DFT results

| Crystal | System | Functional | Remark | Arrhenius activation energy of the surface reaction starting from the adsorbed state at 250 °C [eV] | log10 of the prefactor of the reaction from the adsorbed state in s⁻¹ at 250 °C | Decadic logarithm of the rate coefficient in s⁻¹ for reaction out of the adsorbed state at 250 °C | log10 of the reaction probability per impingement at T = 250 °C |
|---|---|---|---|---|---|---|---|
| OH-terminated amorphous SiO2 (4.1 OH nm⁻²) | reaction [C2F3O2]* + Hf(NMe2)4 → NMe2* + [C2F3O2]Hf(NMe2)3 (Hf(NMe2)4 = tetrakis(dimethylamido)hafnium) at a full inhibitor layer of CF3COOH (bound by CF3COOH + OH* → C2O2F3* + H2O; 3.4 per nm²), 10 Pa gas pressure, 1.45 nm² cell | transition-state theory on r2SCAN+rVV10 | not checked against measurements; a higher saddle may lie on the way; from a constrained structure, not a true saddle; one patch of a glass that a learned potential made; the slab has a lower form; with estimated vibrations | 0.02 | 13.1 | 12.9 | -4.0 |